Computed values

crystal & method & remark & result \\
\hline
non-crystalline (La2O3)0.77(Lu2O3)0.23 & r2SCAN+rVV10 & a learned potential made the glass; this method failed its lab check; its conductivities tend to be low & Allen–Feldman κ at 100 K 0.436 W/m·K; Allen–Feldman κ at 150 K 0.558 W/m·K; Allen–Feldman κ at 200 K 0.633 W/m·K; Allen–Feldman κ at 250 K 0.680 W/m·K; Allen–Feldman κ at 400 K 0.746 W/m·K; Allen–Feldman κ at 500 K 0.764 W/m·K \\
non-crystalline As40Se60 (at.%) & r2SCAN+rVV10 & a learned potential made the glass & density 4.39 g/cm3 \\
non-crystalline Si58C19O7H16 (2.457 g/cc) & r2SCAN+rVV10 & a learned potential made the glass & κ_min (Cahill-Pohl, 300 K) 1.3 W/m·K; high-temperature amorphous limit of thermal conductivity (Cahill–Pohl) 1.8 W/m·K; vL 8.17 km s⁻¹; transverse sound velocity vt 4.85 km s⁻¹ \\
amorphous Zn69In20Ga6Si5 oxide & r2SCAN+rVV10 & a learned potential made the glass; this method failed its lab check; its conductivities tend to be low & thermal conductivity (Allen-Feldman, 300 K) 0.738 W/m·K; thermal diffusivity α at 300 K 0.282 mm²/s \\